gaseous W(CO)4(thf)⁻, doublet, anion of: tetracarbonyl(tetrahydrofuran)tungsten by ωB97X-D3(BJ) -> largest C-W-O angle 176 degrees